Simulation summary

According to PET-OMat-S (machine-learned potential), a neutral selenium-site vacancy (VSe) (site 1 of 4) in Nb3MoS4Se4 [Pm, monoclinic] (24-atom cell, from the pure elements) (remark: doubtful: it includes the strain energy of another functional's geometry) has a formation enthalpy of 2.6 eV.

According to r²SCANh, a neutral tin antisite on the germanium site (SnGe) (next to 4 Si) in SnSi3Ge4 [Pmm2, orthorhombic] (32-atom cell) has a calculated width of the largest electronic gap close to E_F of 0.948 eV and a calculated energy of the lowest unoccupied state relative to the highest occupied state of 0.948 eV.